r2SCAN+rVV10 predicts that the etch step (*O)3Si(CH3) + H2O(g) → (*O)2Si(CH3)(OH) + *OH (H2O breaking the Si-O back bond) on amorphous SiO2 with 4.1 × 10¹⁴ Si-CH3 groups/cm² (initial coordination shell of the reacting Si: 3 O at 1.61, 1.64 and 1.66 Å plus 1 C at 1.84 Å, scissile bond 1.66 Å, supercell area 1.45 nm²) (remark: one patch of a glass that a learned potential made; one site of one small amorphous model; charges from the smooth valence density) has a Bader charge of the reacting Si atom at the transition state of 3.11 e and a Bader charge of the reacting H atom at the transition state of 0.67 e.